[HSE06] hexagonal BN, silicon at the boron position next to a nitrogen vacancy defect (Si(B)–v(N)), at the measured lattice, charge +1, spin 1/2, about C2 symmetry, nucleus: B with 3 N at 1.44 to 1.47 Å, 2.45 Å from the atom with the most spin, mean of 2 alike (remark: in a test radical the isotropic part was over 25% off the all-electron value): principal ¹¹B hyperfine coupling constant of smallest magnitude = 4.96 MHz, intermediate-magnitude principal value of A(¹¹B) = 5.31 MHz, largest-magnitude principal value of the ¹¹B hyperfine tensor = 8.02 MHz, core-polarization contribution to the ¹¹B isotropic hyperfine coupling constant = -0.69 MHz